Calculated properties

formula; space group; system; method; remark; result
C; Fd-3m; Sn–O complex (SnC–OC), charge +2, atom: Sn with 6 C at 1.87 to 2.57 Å and 1 O at 1.93 Å, part of the defect; HSE06 ΔSCF on r²SCAN geometries; "such values missed their lab check, which had only other elements; one k-point can split like atoms by about 0.3 eV"; Sn 3d XPS chemical shift vs. Sn on the C site (q = 0) 2.86 eV
monoclinic HfO2; P21/c; Sn on Hf's site next to Zr on Hf's site, charge 0, atom: Sn with 7 O at 2.04 to 2.39 Å, part of the defect; HSE06 ΔSCF on r²SCAN geometries; such values missed their lab check, which had only other elements; Sn 3d XPS chemical shift vs. Sn on the Hf site (q = 0) 0.00 eV
wurtzite GaN; P63mc; Li on Ga's site next to Sn on Ga's site, charge -1, atom: Sn with 4 N at 1.99 to 2.09 Å, part of the defect; HSE06 ΔSCF on r²SCAN geometries; such values missed their lab check, which had only other elements; Sn 3d XPS chemical shift vs. Sn on the Ga site (q = +1) -0.96 eV
tetragonal OSn; -; Y dopant on a Sn site (YSn), charge +1, atom: Sn with 4 O at 2.18 to 2.22 Å, 3.8 Å from the defect; HSE06 ΔSCF on r²SCAN geometries; such values missed their lab check, which had only other elements; Sn 3d core-level shift relative to the perfect crystal 0.32 eV